Simulation summary

When Si_In (site 5 of 8) in ordered InP0.375Sb0.625 (Cm) (1 out of 24) is calculated with HSE, the theoretical gap between the highest occupied and lowest unoccupied levels is 0.000 eV.

We ran GGA-PBEsol on As6CdGa2In5Sb2 (Cm) (intermediate pair configuration) and found that its theoretical gap between the highest occupied and lowest unoccupied levels is 0.000 eV.

When neutral v_Ga (site 3 of 3) in As6Ga3In4P (P1) (28-atom host supercell) is calculated with GGA-PBEsol, the theoretical gap between the highest occupied and lowest unoccupied levels is 0.000 eV.

We ran HSE on Na_Pb (next to 2 S, 1 Se and 3 Te) in Pb5SSe2Te2 (Cm) (1 out of 15) and found that its theoretical gap between the highest occupied and lowest unoccupied levels is 0.000 eV.

When As2Ga2InP (P3m1) is calculated with GGA-PBEsol, the theoretical gap between the highest occupied and lowest unoccupied levels is 0.000 eV.

We ran MS0 on Ru substituting for Ir in MgTaIrZn (F-43m) (1 in 8) (remark: doubtful: the cell isn't fully relaxed) and found that its theoretical gap between the highest occupied and lowest unoccupied levels is 0.000 eV.

We ran GGA-PBEsol on a neutral Bi vacancy in Mg2AlBiO6 (R3) (40-atom cell) and found that its theoretical gap between the highest occupied and lowest unoccupied levels is 0.000 eV.

We ran HSE on neutral v_Sn in PbRb4SnZn2 (Amm2) (32-atom host supercell) (remark: doubtful: the moment doesn't fit the electron count, so bands are partly filled on this k-mesh) and found that its theoretical gap between the highest occupied and lowest unoccupied levels is 0.000 eV, its net μ_spin per cell is 1.25 Bohr magnetons and its maximum site-projected spin moment is 0.045 Bohr magnetons.

When Sn_In (site 1 of 3) in Ga2In5N7 (I-4m2) (20% Sn doping) is calculated with GGA-PBEsol, the theoretical gap between the highest occupied and lowest unoccupied levels is 0.000 eV.

When neutral v_La in LaN2OTa (Pbcm) (40-atom host supercell) is calculated with PBE0 (remark: doubtful: the k-mesh, or the interpolation on it, may be too coarse), the theoretical gap between the highest occupied and lowest unoccupied levels is 0.920 eV.

When C_B (next to 4 As) in As2B4PSb (R3m) (1 out of 16) is calculated with BEEF-vdW, the theoretical gap between the highest occupied and lowest unoccupied levels is 0.000 eV.

We ran HSE on a neutral Al vacancy in Ga3AlP2Sb2 (Cmm2) (32-atom cell) and found that its theoretical gap between the highest occupied and lowest unoccupied levels is 0.000 eV.